Computed values

Ag-Ni-Cu-Al compound AgNiCu2Al4 (Pmmm) by PBE → electronic density of states near the Fermi level (within about 0.2 eV) 0.224 states/eV per atom
silver subfluoride (Ag2F) (P-3m1) by rVV10 → electronic density of states near the Fermi level (within about 0.2 eV) 0.121 states/eV per atom
NbWO4 (Cmmm) by r²SCAN → electronic density of states near the Fermi level (within about 0.2 eV) 0.466 states/eV per atom
B2 MgAu, +3% (111) biaxial strain, out-of-plane dimension fixed by revPBE+D3(BJ) → electronic density of states near the Fermi level (within about 0.2 eV) 0.286 states/eV per atom, average electron speed at the Fermi level 13.30 10⁵ m/s, total energy per atom referenced to zero strain 20.75 meV/atom, average in-plane normal stress (+ tensile, − compressive) 6.115 GPa
NbCrN2 (P4/mmm), +1.5% uniaxial strain along [100] by LDA → electronic density of states near the Fermi level (within about 0.2 eV) 0.466 states/eV per atom, average electron speed at the Fermi level 5.789 10⁵ m/s, degree of spin polarisation around E_F 1.68 %, largest atomic spin magnetic moment 2.015 μ_B
scandium hafnium nitride (ScHf4N5) (I4/m), [110] axis strained uniaxially by -1% by PBE → electronic density of states near the Fermi level (within about 0.2 eV) 0.267 states/eV per atom, total energy per atom referenced to zero strain 1.629 meV/atom, tension-positive uniaxial stress -4.401 GPa
VSnSe2S2 (P3m1), -4.5% strain along the [1-100] axis, no transverse cell relaxation by PBE+D3(BJ) → electronic density of states near the Fermi level (within about 0.2 eV) 0.303 states/eV per atom, degree of spin polarisation around E_F 64.85 %, largest atomic spin magnetic moment 1.142 μ_B, total energy per atom referenced to zero strain 16.91 meV/atom, tension-positive uniaxial stress -5.821 GPa
CoNi2Al3 (P4/mmm) by PBE → electronic density of states near the Fermi level (within about 0.2 eV) 0.476 states/eV per atom